Simulation summary

When one impact of a neutral 50 eV Ar atom on bare Si(111), with adatoms and rest atoms (2×2) (normal incidence, impact parameter 1.28 Å to Si (1.3 Å below the top) and 1.35 Å to another Si (1.8 Å below the top), slab at 0 K, depths below the host's highest atom, negative above it) is calculated with r²SCAN molecular dynamics (remark: one trajectory, not a mean), the kinetic energy of the projectile (at 0.8 fs) is 50.03 eV, the kinetic energy of the projectile (at 5 fs) is 49.91 eV, the kinetic energy of the projectile (at 9.2 fs) is 49.20 eV, the kinetic energy of the projectile (at 13.5 fs) is 46.63 eV, the kinetic energy of the projectile (at 17.9 fs) is 38.93 eV and the kinetic energy of the projectile (at 20.9 fs) is 32.05 eV.